DFT results

crystal; space group; method; field gradient Vzz (Au) [×10²¹ V/m²]; field gradient's asymmetry (Au)
Au1 Ga3 Mg4; P4/mmm; r2SCAN; 2.69; 0.00